Crystal  Functional  Remark  log10 of the reverse rate constant in s⁻¹ at 300 °C, per site at unit coverages
splitting of RhH(CO)4* into co-products RhH(CO)3* and CO* on the (111) face of rhodium  harmonic transition-state theory on rev-vdW-DF2  this method missed its lab check on barriers; a ligand is bound by another atom than usual; the barrier may be far too high, as the path may not begin at the reactant's lowest pose; it probably has a faster way to split  0.5